compound  case  method  Bader charge of the F atom (defect charge -1) [e]
zircon (ZrSiO₄)  interstitial fluorine atom  DFT-r2SCAN  -0.77